Calculated properties

formula & symmetry & system & functional & mean atomic volume [A^3/atom] \\
\hline
Sn2CdSeTe2 & P3m1 & - & DFT-PBE & 30.1 \\
LaPd2As2 & I4/mmm & +2% biaxial strain in the (001) plane & DFT (r2SCAN) & 19.9 \\
VNbO4 & No. 47 & +0.5% isotropic strain within the (001) plane & SevenNet-l3i5 (machine-learned potential) & 11.7 \\
MnFePtCo9 & No. 156 & - & MACE-MPA-0 (machine-learned potential) & 11.7 \\